Calculated properties

[r2SCAN] B2 Lu2 O7 Sr1 in Pnma, no. 62: static dielectric constant ε0 = 9.9
[r2SCAN] Ag1 Ca3 Si5 in P6̄2m, no. 189: ρ_calc = 3.24 g/cm³, energy above the convex hull of competing phases = 28 meV/atom, cohesive energy of the solid = 4.07 eV atom⁻¹, D(EF) = 0.24 per eV per atom